Simulation summary

r²SCAN+rVV10 predicts that the reaction O-H* + Ru(acac)3 → O-Ru(acac)2* + Hacac (Ru(acac)3 = tris(acetylacetonato)ruthenium) at a full inhibitor layer of acetic acid (bound by AcOH + OH* → C2H3O2* + H2O; 3.4 per nm²) on amorphous SiO2 with 4.1 OH per nm² (1.45 nm² cell) (remark: not checked against measurements; an unconfirmed saddle; crowded by its periodic images; one patch of a glass that a learned potential made; the slab has a lower form) has an activation energy E_a referenced to the adsorbed state of 2.39 eV.
HSE06 on r²SCAN geometries gives an O atom (bonded to 3 In at 2.00 to 2.09 Å) in low-density a-InGaZnO₄ (ρ = 4.75 g/cm³) (no defects, quench #5) (remark: such values missed their lab check; a learned potential made the glass) a C_Q (e²qQ/h) of ¹⁷O of 5.37 MHz.